Computed values

Crystal  Symmetry  Case  Functional  Remark  Result
MgGeP2  I-42d  Mg migration by the vacancy mechanism, charge: 2, path: the easiest  HSE06 on a learned potential's paths  -  diffusion barrier 0.65 eV
MgZr$_3$PdPt$_2$In$_2$  Amm2  (131) slab, terminated by 2 Pt over 2 Zr  r²SCAN  -  E$_{vac}$ − E$_F$ 4.08 eV
rock-salt MgO  -  nearest-neighbor N$_\text{O}$–Na$_\text{Mg}$ pair  r²SCAN  -  metastable trap level E$_t$ − E$_v$ (+3/+2) 0.04 eV; metastable trap level E$_t$ − E$_v$ (+2/+1) -0.12 eV; metastable trap level E$_t$ − E$_v$ (+1/0) -0.42 eV
La$_4$MgIr  F$\bar{4}$3m  (100) slab, terminated by 2 Ir over 2 La  r²SCAN  -  E$_{vac}$ − E$_F$ 3.04 eV
Ag$_2$InGaTe$_4$  I$\bar{4}$  electron trapped by its own lattice distortion  r2SCAN+rVV10  no self-trapped carrier was found  E$_{trap}$ 0.00 eV
Ti3.75Zr1.25Ge3  P63/mcm  random alloy  r²SCAN  -  formation energy per atom -0.75 eV per atom
SnSeS  P6$_3$mc  sulfur–selenium anti-site defect pair, charge: 0  r2SCAN+rVV10  -  formation energy of a pair of neighbouring anti-site defects -0.10 eV
Sr$_2$Zn$_2$As$_3$  C2/m  N$_\text{As}$ defect, 4i site, fractional coordinates 0.11, 0, 0.96, growth regime where this defect forms most readily  r2SCAN with HSE06 band edges  -  defect formation energy ΔH$_D$,q (q = 0, E$_F$ = E$_V$) 2.62 eV
BaSrNiZn  R3m  -  r2SCAN+rVV10  -  Ni–Zn nearest-neighbor distance 2.48 angstrom; Sr–Zn nearest-neighbor distance 3.18 angstrom; Ba–Ni nearest-neighbor distance 3.27 angstrom
wurtzite InAs  P63mc  O on As's site  r2SCAN+rVV10 with HSE06 band edges  -  trap level E$_t$ − E$_v$ (+1/0) 0.46 eV; donor ionization energy (+1/0) 0.00 eV
CaPO$_3$F·2H$_2$O  P$\bar{1}$  -  r2SCAN+rVV10  -  exfoliation energy without layer relaxation 57.6 meV/Å²; d$_{interlayer}$ (bulk) 7.63 angstrom; shortest interatomic distance between layers 1.71 angstrom
wurtzite GaN  P63mc  O on N's site next to P on N's site  r²SCAN  -  complex binding energy (O$_\text{N}$ (q = +1) + P$_\text{N}$ (q = 0) ⇌ (O$_\text{N}$–P$_\text{N}$) (q = +1), energy released on pairing) 0.06 eV
Cu$_2$InGaO$_4$  P$\bar{3}$m1  V$_\text{Cu}$ defect, under the most favorable growth conditions for the defect  r2SCAN with HSE06 band edges  -  defect formation energy ΔH$_D$,q (q = 0, E$_F$ = E$_V$) 1.87 eV; defect formation energy ΔH$_D$,q (q = -1, E$_F$ = E$_V$) 1.98 eV
Ta$_3$Zn$_3$N  Fd$\bar{3}$m  V$_\text{Ta}$ (q = 0) defect, Ta-rich conditions  r²SCAN  -  E$_f$ 2.39 eV
h-BN  P63/mmc  interstitial H next to interstitial H  HSE06  H_i–H_i(+2) is lower with its parts further apart  metastable trap level E$_t$ − E$_v$ (+2/+1) 2.06 eV; metastable trap depth E$_c$ − E$_t$ (+2/+1) 3.49 eV
Y4Al2O9  P21/c  Si on Al's site, site 4e at 0.22 0.18 0.63, in the growth that favours it most  r2SCAN with HSE06 band edges  further charges may be stable  midgap formation energy -1.45 eV
Y$_6$AuS$_5$  C2/m  (10$\bar{1}$) slab, terminated by Y$_6$AuS$_5$ over Y$_6$AuS$_5$  r²SCAN  -  E$_{vac}$ − E$_F$ 2.68 eV
CaMg$_2$As$_2$  P$\bar{3}$m1  (0001) slab, terminated by Mg over As  r²SCAN  -  surface formation energy 0.71 J/m^2
NiF$_3$  R$\bar{3}$  (10$\bar{1}$1) slab, terminated by F over F and Ni, from the bulk band edges  r2SCAN+U  The electron affinity lies outside the usual range, so it may be wrong  E$_{vac}$ − E$_{CBM}$ 9.45 eV
HfZrO$_4$  Pc  nearest-neighbor Ga$_\text{Hf}$–Si$_\text{Hf}$ pair, atomically ordered alloy  r²SCAN  the host may rearrange around Ga_Hf–Si_Hf(+1)  complex binding energy (Ga$_\text{Hf}$ (q = 0) + Si$_\text{Hf}$ (q = +1) ⇌ (Ga$_\text{Hf}$–Si$_\text{Hf}$) (q = +1), energy released on pairing) 0.52 eV
ZnAl2O4 spinel  Fd-3m  N on O's site  HSE06  -  zero-phonon energy for electron capture at a centre of charge 0 3.82 eV; reorganisation energy λ for electron capture by a centre of charge 0 1.37 eV; average vibrational quantum for electron capture by a centre of charge 0 75 meV; HR factor S, lower limit (e⁻ capture, charge state 0) 18.1; classical ΔE$_b$ for nonradiative electron capture at charge 0 1.10 eV; peak emission energy E$_{em}$ for electron capture at charge 0 (if radiative) 2.46 eV
Tl2TeO3  P21/c  Cr on Te's site  r2SCAN+rVV10 with HSE06 band edges  -  trap level E$_t$ − E$_v$ (-1/-2) 2.50 eV; trap depth E$_c$ − E$_t$ (-1/-2) 0.60 eV
Rb$_2$CuTaSe$_4$  Fddd  Co$_\text{Ta}$ defect, under the most favorable growth conditions for the defect  r2SCAN+rVV10 with HSE06 band edges  further charges may be stable  defect formation energy ΔH$_D$,q (q = +1, E$_F$ = E$_V$) 0.91 eV; defect formation energy ΔH$_D$,q (q = 0, E$_F$ = E$_V$) 1.13 eV; defect formation energy ΔH$_D$,q (q = -1, E$_F$ = E$_V$) 2.43 eV; defect formation energy ΔH$_D$,q (q = -2, E$_F$ = E$_V$) 4.74 eV; defect formation energy ΔH$_D$,q (q = -3, E$_F$ = E$_V$) 7.95 eV
scheelite-type ZrSiO$_4$  -  Si$_\text{Zr}$ defect  HSE06  -  trap level E$_t$ − E$_v$ (-1/-2) 4.76 eV; trap depth E$_c$ − E$_t$ (-1/-2) 1.22 eV
orthorhombic Sb$_2$Se$_3$  Pnma  Si$_\text{Sb}$ defect, Wyckoff 4c, x = 0.36, y = 0.25, z = 0.96, in the chemical potential limit that most favors the defect  r2SCAN+rVV10 with HSE06 band edges  -  defect formation energy ΔH$_D$,q (q = +1, E$_F$ = E$_V$) 0.25 eV; defect formation energy ΔH$_D$,q (q = 0, E$_F$ = E$_V$) 1.36 eV; defect formation energy ΔH$_D$,q (q = -1, E$_F$ = E$_V$) 2.17 eV
AgBi$_2$Se$_3$Cl  P2$_1$/m  O$_\text{Cl}$ defect  HSE06  -  acceptor ionization energy (0/-1) 0.00 eV; trap depth E$_c$ − E$_t$ (0/-1) 1.10 eV
low-temperature monoclinic BiPO$_4$  -  S$_\text{O}$ defect, at (0.18, 0.51, 0.24), Wyckoff 4e, for the growth condition that minimizes the defect's E$_f$  r2SCAN with HSE06 band edges  further charges may be stable  midgap formation energy 1.42 eV
monoclinic Ga$_2$O$_3$  -  nearest-neighbor Fe$_\text{Ga}$–S$_\text{O}$ pair  PBE0  Fe_Ga–S_O(+4) may not be converged; S_O(+4) may not be converged; the host may rearrange around S_O(+4)  complex binding energy (Fe$_\text{Ga}$ (q = 0) + S$_\text{O}$ (q = +4) ⇌ (Fe$_\text{Ga}$–S$_\text{O}$) (q = +4), energy released on pairing) 0.06 eV
LiPaI4  C2/m  -  HSE06  -  calculated E$_g$ (monolayer) 0.84 eV
Bi$_6$MgO$_8$(SO$_4$)$_2$  C2  (100) slab, terminated by O over O, from the bulk band edges  HSE06  -  E$_{vac}$ − E$_{CBM}$ 2.22 eV
LiMg2RuH7  P63/mmc  Ru vacancy  r2SCAN with HSE06 band edges  further charges may be stable  trap level E$_t$ − E$_v$ (+2/0) 2.81 eV; trap depth E$_c$ − E$_t$ (+2/0) 1.74 eV; trap level E$_t$ − E$_v$ (0/-2) 3.53 eV; trap depth E$_c$ − E$_t$ (0/-2) 1.01 eV
clinopyroxene CaMgSi$_2$O$_6$  -  V$_\text{O}$ defect, Wyck. 8f, x/a = 0.14, y/b = 0.25, z/c = 0.68  HSE06  further charges may be stable  trap level E$_t$ − E$_v$ (+2/0) 3.67 eV; trap depth E$_c$ − E$_t$ (+2/0) 3.34 eV